According to DFT-PBEsol, In_Pb in α-PbF2 (x_In = 12.5%) has a lattice constant a of 6.413 Å, a lattice constant b of 3.823 Å, a lattice constant c of 7.622 Å, a mean distance from the doped site to its 7 nearest neighbours of 2.418 Å and a change in volume per atom of -0.984 %. According to DFT-PBEsol, the (11-20) surface of AgInTe2 in R3m (4.4 Å film) has an electron affinity of 3.96 eV. At the DFT-PBEsol level, the (010) surface plane of CoNiSi2 in Pmn21 (film 15.5 angstroms in thickness) shows a mean distance to the nearest neighbour of 2.254 Å, a distance between the film's outermost nuclei of 14.62 Å and a shortest distance between two atoms of 2.243 Å. According to DFT-PBEsol, Pd2Si in P-62m has a density of states within about 0.2 eV of the Fermi level of 0.224 states/eV per atom. At the DFT-PBE level, the (100) surface plane of Li4AgCl5 in I4/mmm (film 7.5 angstroms in thickness) shows an electron affinity of 3.18 eV. According to DFT-PBE, TiMo3CN3 in P3m1 has a formation energy of -0.57 eV/atom. According to DFT-PBEsol, the (010) surface plane of GeSiO4 in Cmmm (film 9.2 angstroms in thickness) has an ionization potential of 7.56 eV. According to DFT (r2SCAN), the (001) surface of rock-salt HfN in Fm-3m (9.0 Å film) has a work function of 2.19 eV. As measured, HfN (Fm-3m) has a work function of 3.7 eV. At the DFT (r2SCAN) level, a neutral Pb vacancy in Pb2TiTaO6 in P4/mmm (30-atom cell) shows a mean outward shift of the defect site's first shell of neighbours of 0.039 Å and a largest shift of a host atom of 0.240 Å. According to DFT-PBEsol, Cu2TlSe2 in I4/mmm has a volume of 20.2 Å³/atom. According to DFT-PBE, the (11-20) surface of Ge5Si2C3 in R3m (6.9 Å film) has an electron affinity of 4.32 eV. According to DFT-PBE, a (0001) surface slab of HfSn2 (film thickness ~13 Å) has a density of states within about 0.2 eV of the Fermi level of 0.617 states/eV per atom. At the DFT-PBE level, Si12ON15 in Pm (remark: doubtful) shows a largest spin moment on one atom of 0.007 μB. According to DFT-PBEsol, Ta2O5 in Pmmn has a lattice constant a of 3.848 Å, a lattice constant b of 13.00 Å, a lattice constant c of 3.875 Å, a density of 7.570 g/cm³, a mean distance to the nearest neighbour of 1.921 Å and a shortest distance between two atoms of 1.891 Å. In the lab, Ta2O5 (phase not stated) shows a density of 8.2 g/cm³ (printed as specific gravity). At the PBE+D4 level, a 2D slab of Ga2SeTe (remark: doubtful) shows an electron affinity of 4.09 eV. According to hybrid DFT (HSE06), a sheet of CrSiTe3 in R-3 (2 layers) has a largest spin moment on one atom of 3.391 μB. At the PET-OMAD-S (machine-learned potential) level, Ta2VN3 in P3 shows a bulk modulus of 302 GPa. At the DFT (LDA) level, the (110) surface of ZrPtSi in F-43m (6.5 Å film) shows a work function of 3.83 eV. At the DFT (LDA) level, a neutral Ge vacancy (next to 4 Si) in SnGeSi in P3m1 (24-atom cell, from the pure elements) (remark: doubtful: it includes the strain energy of another functional's geometry) shows a formation energy of 1.99 eV. At the HSE06@PBE level, Cs2GeCl6 in Fm-3m shows a theoretical smallest direct gap of 3.320 eV. At the HSEsol level, the (010) surface of YIn2N3 in Immm (9.7 Å film) shows an ionization potential of 4.66 eV. At the MACE-MPA-0 (machine-learned potential) level, the (111) surface plane of Cu2O in Pn-3m (film 12.2 angstroms in thickness) shows a surface energy of 0.78 J/m2. At the DFT (r2SCAN) level, In2GaB2AlAs6 in Cm shows an electron effective mass of 0.31 m_e. At the PET-OMAD-S+D3(BJ) (machine-learned potential) level, zinc-blende InSb in F-43m shows a bulk modulus of 37 GPa. In the lab, it shows a bulk modulus of 47 GPa (zincblende). At the PBEsol+U level, VOF in R-3m shows a largest spin moment on one atom of 1.953 μB. At the optB86b-vdW level, a (001) film of NiSi (about 11 Å thick) shows a theoretical band gap of 0.00 eV. At the SevenNet-l3i5 (machine-learned potential) level, SnHfGe2O8 in P2 shows a transverse speed of sound in a polycrystal of 3.496 km/s and an elastic Debye temperature of 523.0 K. At the DFT (r2SCAN) level, a (001) surface slab of CuAuSn (film thickness ca. 13 Å, Miller indices {001} referred to the underlying tetragonal lattice) shows a work function of 4.62 eV. According to AM05, a (110) surface slab of ScAu2In (t ≈ 7 Å, outermost Au atoms replaced with Pd) (remark: doubtful) has a density of states within about 0.2 eV of the Fermi level of 0.569 states/eV per atom. At the DFT (r2SCAN) level, the (11-20) surface of NbCrAlC in P-6m2 (6.0 Å film) shows a magnetic moment of 0.46 μB/atom. At the MACE-MPA-0 (machine-learned potential) level, Va_Si^{0} (next to 4 Sc, 2 Si and 3 V) in ScVSi2 in Pmn21 (32-site supercell, all Δμ = 0 relative to the elemental phases) shows a formation energy of 1.96 eV. At the PBE+rVV10L level, Si_i^{0} in GeSi5 in P-1 (24-atom supercell) shows a theoretical gap between filled and empty levels of 0.000 eV.